Calculated properties

At the one-shot HSE06 on r2SCAN+rVV10 orbitals and geometries level, a free-standing (010) film of 4 cation layers cut from polar orthorhombic (Pca21) ZrO2 (polar axis c, bare) (remark: not checked against measurements) shows a surface energy per unit area (mean of both faces) of 1.73 J/m^2, an E − E(bulk monoclinic P21/c) of 785.4 meV per cation and a relative energy of the parent bulk polymorph, referenced to bulk monoclinic P21/c of 62.4 meV per cation.